| Crystal | Symmetry | Theory | ΔHf [eV/atom] |
|---|---|---|---|
| Cs2RbKV2O7 | C2/m, no. 12 | DFT (r2SCAN) | -2.5 |